DFT results

Crystal; Theory; Remark; Decadic logarithm of the forward rate coefficient in s⁻¹ at 200 °C; Decadic logarithm of the forward rate coefficient in s⁻¹ at 300 °C; Decadic logarithm of the forward rate coefficient in s⁻¹ at 400 °C; log10 of the reverse rate coefficient in s⁻¹ per surface site at 300 °C, for unit coverages of the reacting species; log10 of the reactive uptake coefficient per gas-surface collision at T = 300 °C
reaction AlH(N(CH3)2)2* → Al(N(CH3)2)2* + H* on Al-terminated RuAl(100); harmonic transition-state theory on optB88-vdW//rev-vdW-DF2; the same calculation in rev-vdW-DF2 missed its lab check on barriers; 1.4; 3.5; 5.1; 10.9; 0.0